Calculations on LiRu2Os3B9 in P-62m with r2SCAN yield a net magnetization of 0.00 μB/atom.
With r²SCAN+U, we obtain for VWO$_4$ in I4$_1$md a volume per atom of 10.9 A^3/atom.
Calculations on Hf$_4$IrPt$_3$Sn$_4$ in P$\bar{4}$3m with Meep, on r²SCAN yield a photomask dense-line image contrast of 93.8 % and a mask-induced best-focus difference between two pitches of 6.7 nm.
In the lab, BiNbO4 (phase not stated) shows a band gap of 2.6 eV. With HSE06, we obtain for BiNbO$_4$ (bismuth niobate) in C2/c a computed bandgap of 3.72 eV.
With AMSET without the carriers' screening of phonons (r²SCAN's bands fitted to HSE06's, with spin-orbit coupling), we obtain for SrCaPbSe$_3$ in I4mm (temperature: 600, bands: hse06, carriers: electrons, doping: 19) an n-type carrier mobility at 600 K computed with AMSET of 38 cm2/V·s, an AMSET electron mobility along the second-best axis at 600 K of 57 cm2/V·s, a polar optical phonon (POP) fraction of intrinsic electron scattering at 600 K of 97 %, an inverse electron lifetime due to polar phonons in the impurity-free crystal at 600 K of 235.6 per ps, an electron mobility at n = 10¹⁹ cm⁻³ and 600 K (AMSET) of 37 cm2/V·s and a σ (AMSET, n$_e$ = 10¹⁹ cm⁻³, T = 600 K) of 59 S/cm.
Calculations on BaCa$_6$Pd$_3$O$_{12}$ in C2 with r2SCAN yield a crystallographic density D$_x$ of 5.10 g/cm^3, a decomposition energy (negative if stable) of 41 meV/atom and an atomization energy per atom of 5.03 eV atom⁻¹.
Calculations on NaSrLaZn$_3$O$_6$ in P2$_1$2$_1$2$_1$ with r2SCAN yield a crystallographic density D$_x$ of 5.64 g/cm^3, a decomposition energy (negative if stable) of 27 meV/atom and an atomization energy per atom of 4.61 eV atom⁻¹.
Calculations on Sr$_2$PbTiO$_6$ in P2$_1$/c with r2SCAN yield an interband spacing to the next-higher band at the electron band edge of 0.97 eV, a smallest energy separation to the next band among states near the valence band maximum of 0.00 eV, a smallest principal effective mass of holes of 2.82 m_e, a maximum eigenvalue of the hole effective-mass tensor of 3.41 m_e, a splitting between the spin-up and spin-down valence band maxima of 0.00 eV and an energy separation between the highest and second-highest valence bands at the VBM k-point of 0.21 eV.
With r2SCAN, we obtain for the (011) surface of BaSnP2S6 in P21 a γ$_{surf}$ of 0.23 J/m^2.
With HSE06, we obtain for Ba$_3$GeO$_4$ in Pmn2$_1$ a computed minimum vertical gap between the valence and conduction bands of 3.50 eV, a crystallographic density D$_x$ of 5.55 g/cm^3 and a decomposition energy (negative if stable) of 128 meV/atom.
Calculations on CaAl3 in R-3m with r2SCAN yield a crystallographic density D$_x$ of 2.47 g/cm^3, a decomposition energy (negative if stable) of 8 meV/atom, an atomization energy per atom of 3.48 eV atom⁻¹ and a DOS(E$_F$) of 0.41 per eV per atom.
With r2SCAN, we obtain for LiZn$_3$ in P6/mmm a volume per atom of 15.9 A^3/atom.
Calculations on Ba$_3$La$_2$Ge$_2$Se$_4$ in R$\bar{3}$m with r²SCAN+rVV10 yield a Young's modulus of 64 GPa.
Calculations on Mg2TiNi2 in P-3m1 with r2SCAN yield a spin polarization of the current (negative for minority spin) of 0.00 %, a smallest principal plasma frequency of 3.68 eV, a largest principal value of the plasma frequency tensor of 4.90 eV, a ρλ figure of merit of 10.9 10⁻¹⁶ Ω m², a ρλ figure of merit along the optimum axis of 9.6 10⁻¹⁶ Ω m² and a ρλ along the worst axis of 15.3 10⁻¹⁶ Ω m².
Calculations on SrV$_2$O$_4$ in P2$_1$/c with r2SCAN yield a formation energy from the elements of -2.79 eV atom⁻¹.
With r2SCAN, we obtain for Hf$_3$ZrC$_4$ in R$\bar{3}$m a spin polarization of the current (negative for minority spin) of 0.00 %, a smallest principal plasma frequency of 3.59 eV, a largest principal value of the plasma frequency tensor of 3.64 eV, a ρλ figure of merit of 28.7 10⁻¹⁶ Ω m², a ρλ figure of merit along the optimum axis of 28.6 10⁻¹⁶ Ω m² and a ρλ along the worst axis of 28.8 10⁻¹⁶ Ω m².
With r2SCAN, we obtain for Na2S3 in Cm a r2SCAN electronic dielectric constant of 4.24.
With Slack's formula on r²SCAN's elastic constants, we obtain for AlGePN$_4$ in I2$_1$2$_1$2$_1$ a lattice thermal conductivity at 300 K from the Slack model of 21.7 W m⁻¹ K⁻¹.
With the Bethe-Salpeter equation (on r²SCAN's bands, from G0W0's gap), we obtain for SiO(SeO3) in P21/c a computed first bright exciton energy (based on the G0W0 gap) of 4.89 eV.
Calculations on TiMo$_3$N$_4$ in P$\bar{6}$m2 with r2SCAN yield a formation energy from the elements of -0.85 eV atom⁻¹.
With HSE06, we obtain for HfZrO4 in P-4m2 a computed bandgap of 5.96 eV.
Calculations on InNbO$_2$F in P4/mmm with r2SCAN yield a crystallographic density D$_x$ of 6.10 g/cm^3, a decomposition energy (negative if stable) of 303 meV/atom, an atomization energy per atom of 5.25 eV atom⁻¹ and a DOS(E$_F$) of 0.14 per eV per atom.
Calculations on Ti4SiC3 in R-3m with r2SCAN yield a volume per atom of 11.5 A^3/atom.
With phonons at Γ and the response to a field (r²SCAN+rVV10), we obtain for Cd$_3$Se$_2$S in Cc a zero-frequency dielectric constant ε(0) given to AMSET of 9.6 and an effective polar phonon frequency in energy units of 29 meV.